β-trisilicon tetranitride, Pt_i, charge -1, spin 1/2, about C3h symmetry, nucleus: N with 3 Si at 1.72 to 1.76 Å, 2.93 Å from the atom with the most spin, mean of 6 alike
functional: r²SCAN on HSE06 geometries
remark: this charge is never the stable one; in a test radical the isotropic part was over 25% off the all-electron value
isotropic ¹⁴N hfcc: 7.13 MHz
¹⁴N dipolar HFCC A_dip (A∥ = A_iso + 2A_dip): 1.64 MHz